Relaxed structures from a DFT study of SiH2I adsorbed on Si-terminated TaSi2(10-12) precovered with 9.2 Cl per nm²

They can include metastable forms and reference structures, such as a clean host or a free molecule. Learned potentials proposed many of the starting structures, and made any amorphous part.

A slab (Cl14H2ISi61Ta27), relaxed in rev-vdW-DF2 with the first 45 atoms held:
105
Lattice="14.3049 0 0 -4.6427 10.6756 0 0 0 25" pbc="T T F"
Si 10.787 1.638 6
Si 6.519 2.264 6.038
Si -0.298 5.197 6
Si 9.74 5.822 6.038
Si 2.923 8.755 6
Si -1.344 9.381 6.038
Si 13.721 0.529 6.488
Si 2.636 4.087 6.488
Si 5.857 7.646 6.488
Ta 8.317 0.564 6.88
Si 4.068 1.101 6.86
Ta 11.538 4.123 6.88
Si 7.289 4.66 6.86
Ta 0.454 7.681 6.88
Si 10.509 8.218 6.86
Ta 0.257 3.004 7.31
Ta 3.478 6.563 7.31
Ta 6.698 10.121 7.31
Ta 1.67 0.107 7.74
Ta 4.891 3.665 7.74
Ta 8.112 7.224 7.74
Si 9.069 3.049 7.759
Si -2.015 6.607 7.759
Si 1.205 10.166 7.759
Si 12.182 1.921 8.132
Si 1.098 5.48 8.132
Si 4.319 9.038 8.132
Si 6.761 2.045 8.581
Si 2.493 2.671 8.62
Si 9.981 5.604 8.581
Si 5.714 6.229 8.62
Si -1.103 9.162 8.581
Si 8.935 9.788 8.62
Si 9.695 0.936 9.069
Si -1.389 4.494 9.069
Si 1.831 8.053 9.069
Si 0.042 1.508 9.442
Si 3.263 5.067 9.442
Si 6.483 8.625 9.442
Ta 4.291 0.971 9.461
Ta 7.512 4.53 9.461
Ta 10.733 8.088 9.461
Ta 10.536 3.411 9.891
Ta -0.548 6.97 9.891
Ta 2.672 10.528 9.891
Ta 11.943 0.515 10.305
Si 5.073 3.424 10.322
Ta 0.852 4.052 10.277
Si 8.262 7.032 10.308
Ta 4.081 7.626 10.328
Si -2.777 10.561 10.32
Si 8.173 2.287 10.716
Si 11.354 5.878 10.666
Si 0.31 9.473 10.741
Si 2.737 2.463 11.118
Si 1.717 6.646 11.194
Si 9.156 9.614 11.239
Si 4.879 10.217 11.185
Si 12.792 3.06 11.326
Si 5.88 6.003 11.285
Si 8.902 4.953 11.638
Si 5.736 1.289 11.754
Si -2.206 8.479 11.777
Ta 6.747 8.579 11.932
Ta 0.41 1.456 12.004
Ta 3.489 4.883 11.984
Si -0.845 5.459 12.02
Si 10.326 2.001 12.135
Si 2.393 9.108 12.188
Ta 3.333 0.265 12.445
Ta 6.576 3.764 12.418
Ta 9.742 7.367 12.377
Ta 11.099 4.506 12.835
Ta 0.056 7.923 12.781
Si 11.901 0.364 12.934
Ta 8.011 0.823 12.949
Si 4.428 7.926 12.881
Si 1.164 5.181 13.09
Si 4.172 2.685 13.198
Si -3.668 9.933 13.152
Si 7.377 6.374 13.264
Si 8.816 3.38 13.626
Si -2.228 6.783 13.634
Si 1.823 2.936 13.786
Si 5.298 9.933 13.894
Cl 4.007 6.199 14.139
Si 13.396 1.647 14.185
Cl -0.298 9.802 14.496
Cl 9.587 8.708 14.63
Cl 5.622 3.33 14.798
Cl 12.497 3.547 14.805
Cl 0.876 6.569 14.841
Cl 9.711 4.925 15
Si 2.124 10.481 15.064
Cl 8.896 1.949 15.281
Cl 6.974 6.498 15.334
Cl -2.19 7.095 15.729
Cl 5.957 9.73 15.879
Cl 2.739 8.734 16.001
Cl 13.72 0.946 16.109
Si 1.937 3.439 16.123
H 2.936 4.539 16.273
H 0.617 3.894 16.645
Cl 6.142 0.812 16.776
I 2.71 1.58 17.538

A slab (Cl14H2ISi61Ta27), relaxed in rev-vdW-DF2 with the first 45 atoms held:
105
Lattice="14.3049 0 0 -4.6427 10.6756 0 0 0 25" pbc="T T F"
Si 10.787 1.638 6
Si 6.519 2.264 6.038
Si -0.298 5.197 6
Si 9.74 5.822 6.038
Si 2.923 8.755 6
Si -1.344 9.381 6.038
Si 13.721 0.529 6.488
Si 2.636 4.087 6.488
Si 5.857 7.646 6.488
Ta 8.317 0.564 6.88
Si 4.068 1.101 6.86
Ta 11.538 4.123 6.88
Si 7.289 4.66 6.86
Ta 0.454 7.681 6.88
Si 10.509 8.218 6.86
Ta 0.257 3.004 7.31
Ta 3.478 6.563 7.31
Ta 6.698 10.121 7.31
Ta 1.67 0.107 7.74
Ta 4.891 3.665 7.74
Ta 8.112 7.224 7.74
Si 9.069 3.049 7.759
Si -2.015 6.607 7.759
Si 1.205 10.166 7.759
Si 12.182 1.921 8.132
Si 1.098 5.48 8.132
Si 4.319 9.038 8.132
Si 6.761 2.045 8.581
Si 2.493 2.671 8.62
Si 9.981 5.604 8.581
Si 5.714 6.229 8.62
Si -1.103 9.162 8.581
Si 8.935 9.788 8.62
Si 9.695 0.936 9.069
Si -1.389 4.494 9.069
Si 1.831 8.053 9.069
Si 0.042 1.508 9.442
Si 3.263 5.067 9.442
Si 6.483 8.625 9.442
Ta 4.291 0.971 9.461
Ta 7.512 4.53 9.461
Ta 10.733 8.088 9.461
Ta 10.536 3.411 9.891
Ta -0.548 6.97 9.891
Ta 2.672 10.528 9.891
Ta 11.943 0.515 10.305
Si 5.072 3.424 10.322
Ta 0.852 4.052 10.277
Si 8.262 7.032 10.308
Ta 4.082 7.626 10.328
Si -2.777 10.561 10.32
Si 8.173 2.287 10.716
Si 11.354 5.879 10.666
Si 0.31 9.473 10.741
Si 2.736 2.463 11.119
Si 1.717 6.646 11.195
Si 9.157 9.613 11.239
Si 4.879 10.217 11.185
Si 12.791 3.06 11.326
Si 5.88 6.003 11.285
Si 8.902 4.953 11.638
Si 5.736 1.289 11.754
Si -2.206 8.479 11.777
Ta 6.747 8.579 11.932
Ta 0.409 1.456 12.005
Ta 3.489 4.883 11.984
Si -0.845 5.459 12.019
Si 10.326 2.002 12.135
Si 2.392 9.108 12.189
Ta 3.334 0.265 12.445
Ta 6.575 3.765 12.418
Ta 9.742 7.367 12.377
Ta 11.099 4.506 12.836
Ta 0.056 7.922 12.781
Si 11.903 0.366 12.934
Ta 8.01 0.824 12.949
Si 4.427 7.928 12.881
Si 1.163 5.181 13.089
Si 4.172 2.685 13.199
Si -3.667 9.934 13.153
Si 7.377 6.374 13.264
Si 8.816 3.38 13.627
Si -2.228 6.783 13.634
Si 1.822 2.935 13.784
Si 5.299 9.934 13.893
Cl 4.007 6.199 14.138
Si 13.398 1.647 14.186
Cl -0.295 9.801 14.496
Cl 9.586 8.709 14.63
Cl 5.623 3.332 14.798
Cl 12.499 3.55 14.803
Cl 0.876 6.566 14.843
Cl 9.711 4.924 15.001
Si 2.12 10.481 15.062
Cl 8.895 1.948 15.279
Cl 6.974 6.499 15.335
Cl -2.189 7.096 15.729
Cl 5.957 9.73 15.878
Cl 2.737 8.734 15.999
Cl 13.716 0.947 16.111
Si 1.943 3.437 16.122
H 2.951 4.529 16.266
H 0.629 3.902 16.654
Cl 6.143 0.814 16.775
I 2.708 1.571 17.532

A slab (Cl14Si60Ta27), relaxed in rev-vdW-DF2 with the first 45 atoms held:
101
Lattice="14.3049 0 0 -4.6427 10.6756 0 0 0 25" pbc="T T F"
Si 10.787 1.638 6
Si 6.519 2.264 6.038
Si -0.298 5.197 6
Si 9.74 5.822 6.038
Si 2.923 8.755 6
Si -1.344 9.381 6.038
Si 13.721 0.529 6.488
Si 2.636 4.087 6.488
Si 5.857 7.646 6.488
Ta 8.317 0.564 6.88
Si 4.068 1.101 6.86
Ta 11.538 4.123 6.88
Si 7.289 4.66 6.86
Ta 0.454 7.681 6.88
Si 10.509 8.218 6.86
Ta 0.257 3.004 7.31
Ta 3.478 6.563 7.31
Ta 6.698 10.121 7.31
Ta 1.67 0.107 7.74
Ta 4.891 3.665 7.74
Ta 8.112 7.224 7.74
Si 9.069 3.049 7.759
Si -2.015 6.607 7.759
Si 1.205 10.166 7.759
Si 12.182 1.921 8.132
Si 1.098 5.48 8.132
Si 4.319 9.038 8.132
Si 6.761 2.045 8.581
Si 2.493 2.671 8.62
Si 9.981 5.604 8.581
Si 5.714 6.229 8.62
Si -1.103 9.162 8.581
Si 8.935 9.788 8.62
Si 9.695 0.936 9.069
Si -1.389 4.494 9.069
Si 1.831 8.053 9.069
Si 0.042 1.508 9.442
Si 3.263 5.067 9.442
Si 6.483 8.625 9.442
Ta 4.291 0.971 9.461
Ta 7.512 4.53 9.461
Ta 10.733 8.088 9.461
Ta 10.536 3.411 9.891
Ta -0.548 6.97 9.891
Ta 2.672 10.528 9.891
Ta 11.949 0.517 10.309
Si 5.075 3.43 10.329
Ta 0.859 4.071 10.338
Si 8.26 7.028 10.312
Ta 4.083 7.635 10.326
Si -2.781 10.553 10.315
Si 8.171 2.288 10.723
Si 11.352 5.879 10.675
Si 0.311 9.466 10.731
Si 2.745 2.444 11.103
Si 1.728 6.681 11.184
Si 9.155 9.587 11.221
Si 4.882 10.235 11.188
Si 12.779 3.076 11.324
Si 5.886 6.02 11.285
Si 5.734 1.303 11.749
Si 8.898 4.944 11.653
Si -2.21 8.47 11.766
Ta 6.748 8.593 11.936
Ta 0.342 1.42 11.957
Ta 3.49 4.912 11.963
Si -0.853 5.466 12.034
Si 10.329 1.993 12.163
Si 2.382 9.125 12.207
Ta 3.355 0.251 12.413
Ta 6.552 3.776 12.422
Ta 9.747 7.365 12.382
Ta 0.05 7.932 12.79
Si 11.963 0.404 12.948
Ta 11.095 4.508 12.851
Si 4.424 7.963 12.882
Ta 7.997 0.839 12.958
Si -3.658 9.943 13.137
Si 4.115 2.674 13.232
Si 1.165 5.401 13.166
Si 1.716 3.183 13.34
Si 7.383 6.39 13.262
Si 8.797 3.356 13.629
Si -2.23 6.791 13.659
Si 5.336 9.981 13.887
Si 13.512 1.686 14.191
Cl 3.995 6.238 14.151
Cl -0.335 9.791 14.482
Cl 9.587 8.74 14.627
Cl 5.584 3.441 14.785
Cl 12.521 3.53 14.821
Cl 0.899 6.67 14.938
Cl 9.707 4.872 15.018
Si 1.969 10.597 15.068
Cl 8.815 1.921 15.327
Cl 6.992 6.513 15.334
Cl -2.223 7.067 15.762
Cl 6 9.76 15.871
Cl -0.188 1.099 16.085
Cl 2.717 8.949 16.088
Cl 5.78 0.921 16.712
